DFT results

Cd2OTe (I-42d) was studied in N12-SX, where its theoretical band gap Eg equals 0.50 eV. the CoPt8(100) surface (I4/mmm) (16.5-Å-thick slab) was studied in HSE06, where its theoretical band gap Eg equals 0.00 eV. the SrNiH6(11-20) surface (R-3m) (4.7-Å-thick slab) was studied in PBEsol+DMFT, where its theoretical band gap Eg equals 2.73 eV. Within HISS, the Pb2CdSeTe2(11-20) surface (P3m1) (6.6-Å-thick slab) is found to have a theoretical band gap Eg of 1.27 eV. the Au6CuSn12(0001) surface (R-3) (7.6-Å-thick slab) was studied in r2SCAN+rVV10, where its theoretical band gap Eg equals 0.00 eV. Within r2SCAN, a (100)-oriented film of Zr2Sn (thickness ≈ 8 Å, Pb substituted for the outermost Sn) is found to have a theoretical band gap Eg of 0.00 eV. Within WC, a (111)-oriented film of Cu3Sn (thickness ≈ 9 Å) is found to have a theoretical band gap Eg of 0.00 eV. Within PBEsol+DMFT, the RhCo2(100) surface (P4/nmm) (3.9-Å-thick slab) is found to have a theoretical band gap Eg of 0.00 eV. Sc3Ag2Ga4 (C2/m) was studied in HISS, where its theoretical band gap Eg equals 0.00 eV. the Nb2VC2(001) surface (C2/m) (11.0-Å-thick slab) was studied in r2SCAN, where its theoretical band gap Eg equals 0.00 eV. The (001) surface of KZrF5 (Immm) (9.1 Å film) was studied in vdW-DF2, where its theoretical band gap Eg equals 6.19 eV. Within PBEsol, YH2Cl (P6/mmm) is found to have a theoretical band gap Eg of 0.00 eV.